Crystal  Space group  Case  Functional  Remark  Result
Si-terminated hexagonal MoSi2(10-11) with subsurface interstitial O  -  O coverage 9.8 atoms/nm² (7 per cell), most weakly bound atom at its most stable site 2.15–4.3 Å below the surface, the rest staying adsorbed  rev-vdW-DF2  the layer reconstructs the surface, and other reconstructions may be lower  height of O above the clean surface's top atoms -2.94 Å; distance from O to the nearest Si 1.70 Å; distance from O to the nearest Mo 2.02 Å; distance from O to the nearest other O of the layer 4.14 Å; Bader charge of O -1.42 e
amorphous InGaZnO4 with an amorphous HfO2 overlayer  -  Hf atom (bonded to 6 O at 1.99 to 2.23 Å; 5.5 Å from the defect's centre; 1.0 Å into the amorphous HfO2 from the interface) at a Ga vacancy with added 2 H (charge -1; 4.0 Å into the amorphous InGaZnO4 from the interface) in a stack  r2SCAN ΔSCF on HSE06 geometries  atoms' shifts narrowly missed their lab check; one small model of the interface; includes a wider rearrangement of the stack; the passivant doesn't stay bonded at the defect; the frozen core made Hf's shifts 21% too large in test molecules  core-level Hf 4f binding-energy shift (relative to the same atom without the defect) -0.83 eV
zinc-blende GaAs  F-43m  Cu on Ga's site, net spin 1 μB at charge -1 and 0 μB at charge -2  DFT-r2SCAN  such values missed their lab check  emission width at 0 K (electron capture at charge -1) 0.09 eV; emission width at 0 K (hole capture at charge -2) 0.08 eV
polar o-ZrO2 with 12.5% of the cations replaced by Ce  -  biaxially strained (0%) (111) film, single Zr28Ce4O64 SQS, coherent polarization reversal by exchange of the polar and nonpolar spacer layers  DFT (LDA)  not checked against measurements  switching barrier 17.4 meV per formula unit; energy of the reversed state relative to the start, with the dopants left in place 5.1 meV per formula unit; spontaneous polarization (half the charge switched along c) 48.5 μC/cm²
ordered Mg0.125Zn0.875Se  F-43m  Gd(Zn), chemically ordered alloy, 4b site, 4 Se neighbors, mean bond length 2.47 Å  DD-RSH-CAM + a hydrogenic model with r2SCAN's band mass  this method missed its lab check; 4f levels left out  transition level above valence band (+1/0) 3.18 eV; transition level below conduction band (+1/0) 0.02 eV
shorted TiC/PbZr0.5Ti0.5O3/TiC ferroelectric capacitor (tetragonal P4mm film, all layers (001)-oriented)  -  17 cation planes thick, ending in PbO, ordered alloy, rock-salt TiC strained to fit the film, abrupt single-domain model  PBEsol on r2SCAN+rVV10 geometries  not checked against measurements; the electrode is strained by up to 7.7%; a band edge is near the Fermi level in r2SCAN+rVV10, so carriers may spill into the film  out-of-plane electric field in the film (negative if it opposes the polarization) -3.9 MV/cm
alpha-alumina  -  F(O)-N(O) complex, charge +1, spin 1/2, about C1 symmetry, nucleus: O with 4 Al at 1.87 to 1.97 Å, 2.65 Å from the atom with the most spin  r2SCAN on HSE06 geometries  -  quadrupole coupling eQVzz/h of ¹⁷O 2.35 MHz; net spin on the atom (in its Voronoi cell) 0.022 electrons
N vacancy close to the Al0.25Ga0.75N(0001)/Al2O3 interface  -  d = 6.1 Å from interface 2 into Al0.25Ga0.75N, (000-1) N-face of Al0.25Ga0.75N abutting Al2O3, NN: 4 Ga  TASK  one site in one model; not converged with the cell's size; the same calculation in HSE06 missed its lab check  effective correlation energy U (charge +2) -0.07 eV
gas-phase dissociation SbCl2(OSiMe3)⁻ → SbCl(OSiMe3)⁻ + Cl  -  -  ωB97M-V//ωB97X-D3(BJ)  not checked against measurements  dissociation energy at 0 K 3.56 eV
gaseous AsMe2(OtBu)  -  name: (tert-butoxy)dimethylarsine  ωB97M-V//ωB97X-D3(BJ)  -  change in the cation's energy on relaxing from the neutral's geometry -0.56 eV
aluminum-doped Zn2SnO4 (P4122) with Al substituting on 3.12% of Zn sites (7.7×10²⁰ cm⁻³)  -  r2SCAN cell dimensions of the dopant-free crystal, periodic neutral dopants on 6-coordinate sites with O ligands, spin-orbit effects excluded  TASK on r2SCAN geometries  the same calculation in HSE06 missed its lab check  rise of the absorption edge (undoped host with as many electrons in rigid bands) 0.881 eV; optical effective mass (undoped host with as many electrons in rigid bands) 0.416 m_e; unscreened plasma energy (undoped host with as many electrons in rigid bands) 1.60 eV
near-surface C out-diffusion in tetragonal WSi2(112) (Si-terminated)  -  1.2 C atoms/nm², from the lowest-energy site at a depth of 2.15–4.3 Å to the lowest-energy site within 2.15 Å below the surface  BEEF-vdW on rescaled rev-vdW-DF2 geometries  not checked against measurements; a host atom moved far off its site; the saddle leads to a state with a displaced host atom; not the effective barrier, as the route passes a lower minimum that would trap the atom  energy of the saddle point relative to the starting site (without zero-point energy) 0.35 eV
aqueous conversion of [Sn(C10H12N2O8)(H2O)2] (square antiprismatic, singlet, ligand bound by 2 amine N and 4 carboxyl O) to [Sn(C10H12N2O8)(H2O)] (pentagonal bipyramidal, singlet, ligand bound by 2 amine N and 4 carboxyl O)  -  balanced by liquid water; ligand, in any protonation state: ethylenediaminetetraacetate  PBE0-D3(BJ)/SMD//B3LYP-D4 with no outer waters  not checked against measurements  standard Gibbs energy change at 25 °C -27.4 kJ/mol
Si-Si bond of Si(OH)F-Si on an edge of an H-terminated ten-atom silicon cluster (a (100) surface model), oxidized by H2O2 in the presence of F⁻ in water  -  microsolvated by 3 additional waters, 1 M etchant with its components preassociated, oxidation via a stepwise route  B3LYP-D4/C-PCM  this method missed its lab check  Gibbs energy rise at 25 °C (between the two points that set ωB97M-V's barrier) 41.2 kJ/mol
protolytic cleavage of a ligand from RhF6 by CH3CH(CH3)OH yielding Rh(CH3CH(CH3)O)F5 and HF in the gas phase  -  -  ωB97M-V//ωB97X-D3(BJ)  this method missed its lab check on transition metals' reaction enthalpies; spin-contaminated; a ground state's spin is unsure; a species has a lower, rearranged form  reaction enthalpy at 298 K -150.1 kJ/mol; Gibbs energy of reaction at 100 °C and 1 bar -146.8 kJ/mol; Gibbs energy of reaction at 200 °C and 1 bar -145.5 kJ/mol; Gibbs energy of reaction at 300 °C and 1 bar -144.4 kJ/mol; Gibbs energy of reaction at 400 °C and 1 bar -143.4 kJ/mol
SiH3CH3 on Mo3Si(110) with Si termination and an C precoverage of 11.1 per nm²  -  1.35 nm² surface supercell  rev-vdW-DF2  the layer has a lower arrangement that the search missed; may include a further rebuilding of the surface; a rough estimate, and no saddle  energy to press the molecule through the layer, relative to the gas 0.24 eV
wurtzite GaN  P63mc  B on Ga's site next to Fe on Ga's site, charge -1, spin 2, about C1 symmetry, nucleus: Fe with 4 N at 2.04 to 2.08 Å, part of the defect and with the most spin  DFT-HSE06  transition-metal guests' couplings missed their lab check; the orbital term is left out, and may be large  isotropic ⁵⁷Fe hyperfine coupling a -14.5 MHz; axial ⁵⁷Fe hyperfine coupling b (A∥ = a + 2b) -5.43 MHz
4H-silicon carbide  -  Al(Si)-Al(Si) complex, Si(h)–Si(h) pair, M = 1 μB (q = -1), M = 0 μB (q = -2)  HISS  the pair isn't bound at some charges; such values missed their lab check  emission width at 0 K (electron capture at charge -1) 0.47 eV; emission width at 0 K (hole capture at charge -2) 0.36 eV
freestanding (201)-oriented antipolar Pbca HfO2 thin film with a thickness of 8 cation layers  -  orientation given for a 10.0 × 5.2 × 5.0 Å bulk cell, each surface carrying 6 adsorbed H2O per 74 Å²  r2SCAN+rVV10  not checked against measurements; some molecules are loosely bound and turn easily; sensitive to the arrangement of H; the k-mesh can miss a band edge  electron affinity (from the bulk band edge, mean of both faces) 1.90 eV
O2_ads → 2 O_ads on Rh(111) (PF3 precoverage = 3.0 nm⁻²)  -  1.01 nm² surface supercell  harmonic transition-state theory on r2SCAN+rVV10//rev-vdW-DF2  the same calculation in rev-vdW-DF2 missed its lab check on clean surfaces' barriers; the slab's lower magnetic state isn't used  log10 of the forward rate constant in s⁻¹ (200 °C) 11.5; log10 of the forward rate constant in s⁻¹ (300 °C) 11.8; log10 of the forward rate constant in s⁻¹ (400 °C) 12.0; log10 of the backward rate constant in s⁻¹ (300 °C, per site at unit coverages) -12.3
α-TeO2  P41212  Er on Te's site, with the pure elements as reservoirs  DFT-HSE06  the guest's 4f shell is frozen; not checked against measurements  formation energy with Fermi level in mid gap -6.81 eV; most stable charge with Fermi level in mid gap -1 e; formation energy with Fermi level at valence band top (charge +3) -7.76 eV; formation energy with Fermi level at valence band top (charge +2) -7.54 eV; formation energy with Fermi level at valence band top (charge +1) -6.61 eV; formation energy with Fermi level at valence band top (charge -1) -4.72 eV
reaction TiCpCl3* + Si* → TiCpCl2* + SiCl* on Si/Ti-terminated Ti5Si3(0001)  -  -  rev-vdW-DF2  this method missed its lab check; the program warned about an electronic state  activation barrier from the separately adsorbed reactants 1.44 eV
amorphous InGaO_x (In/Ga = 2/1)  -  O atom (bonded to 3 Ga; 3.45 Å from the defect) at an O vacancy (charge +2; the missing O was bonded to 3 Ga; nearest metals Ga at 2.2 Å, Ga at 2.5 Å, Ga at 2.6 Å, Ga at 2.8 Å and Ga at 3.1 Å)  LAK on r2SCAN geometries  such values missed their lab check; a learned potential made the glass; the structure isn't a minimum in HSE06  quadrupole coupling C_Q of ¹⁷O 6.25 MHz
second intermediate in the aqueous cleavage of the B-O bond of B(OH)2-OSi(OH)3 (a cluster model of borosilicate glass) by water  -  6 further explicit waters, in pure water, associative path; at this point: adduct  B3LYP-D4/C-PCM  -  B-O distance (bond to the leaving group) 1.471 Å
bare bixbyite In2O3(111)  -  O atom (bonded to H and C) of intact adsorbed HCOOH, coverage 0.56 per nm²  r2SCAN on r2SCAN+rVV10 geometries  at best metastable, as a reacted form is lower; a bond of the surface opens  Bader charge of O (ground state) -1.19 e; Bader charge of O (with the core hole, counting its charge) -0.75 e; adsorbate's gain of Bader electrons with the core hole (which overstates the charge transfer) 0.28
wurtzite GaN co-doped with Li (16.7% of cation sites) and Ta (16.7% of cation sites)  -  zero stress, single Ga32Li8Ta8N48 SQS, monodomain state  DFT-PBEsol  not checked against measurements; the gap is narrow, which makes responses unsure; functionals disagree widely  piezoelectric constant e33 1.07 C/m²
AlH(CH3)2* → AlH(CH3)* + CH3* step on a mixed Al/Sc-terminated Al3Sc(111) slab carrying 8.6 co-adsorbed CH3 per nm² beforehand  -  1.16 nm² surface supercell  optB88-vdW//rev-vdW-DF2  the same calculation in rev-vdW-DF2 missed its lab check on clean surfaces' barriers  activation barrier from the adsorbed reactant 1.65 eV; energy of the transition state relative to the gas-phase reactant 0.93 eV
monoclinic ZrO2  P21/c  Cl on O's site, charge +3, on the O site with 3 Zr at 2.05 to 2.16 Å, atom: O with 1 Cl at 1.80 Å and 3 Zr at 2.21 to 2.39 Å, 1.8 Å from the defect  DFT-r2SCAN  metastable, as the same atoms form a lower defect  Bader charge of O (ground state) -0.98 e; change in the Bader charge of O (from the perfect crystal) 0.32 e
amorphous 10:1:1 indium-gallium-zinc oxide  -  hydroxyl's H at interstitial H (charge +1)  LAK on r2SCAN geometries  such values missed their lab check, which had only other elements; a learned potential made the glass; some sites aren't minima in HSE06; some sites include a lasting rearrangement of the glass  size of the quadrupole coupling C_Q of ²H (mean over the 13 sites where its O is bonded to 3 In) 0.232 MHz
AuSn  P63/mmc  NiAs-type phase, stretched in the [0001] direction under uniaxial stress conditions  DFT-r2SCAN  -  transverse strain (along [2-1-10], at 1% tensile strain) -0.3 %; transverse strain (along [2-1-10], at 2.5% tensile strain) -0.8 %; transverse strain (along [2-1-10], at 5% tensile strain) -1.7 %; transverse strain (along [2-1-10], at 6.2% tensile strain) -2.2 %; transverse strain (along [2-1-10], at 6.6% tensile strain) -2.3 %; transverse strain (along [2-1-10], at 7.5% tensile strain) -2.7 %
cubic gallium phosphide  -  N(P)-O(P) complex, charge 0, spin 1/2, about Cs symmetry, nucleus: N with 4 Ga at 2.02 to 2.05 Å, part of the defect, 2.05 Å from the atom with the most spin  DFT-HSE06  -  isotropic ¹⁴N hyperfine coupling a 37.6 MHz; axial ¹⁴N hyperfine coupling b (A∥ = a + 2b) 3.22 MHz; quadrupole coupling eQVzz/h of ¹⁴N -0.37 MHz; field-gradient asymmetry η 0.06; net spin on the atom (in its Voronoi cell) 0.080 electrons; net s spin on the atom (in its PAW sphere) 0.012 electrons
adsorbate-free Ir(111)  -  band of the rock of CH3 bonded to Pt (mixed with the bend of CH bonded to two C and Pt; 5 modes per cell) at the reacting site after the step Pt(MeCp)Me3 → Pt(MeCp)Me2* + Me*, 1.0 nm² supercell  r2SCAN+rVV10  such values missed their lab check in r2SCAN+rVV10; other bonds also changed, which the equation doesn't show; the product may have lower forms  harmonic wavenumber (intensity-weighted mean) 808 cm-1; harmonic wavenumber with D in place of H 599 cm-1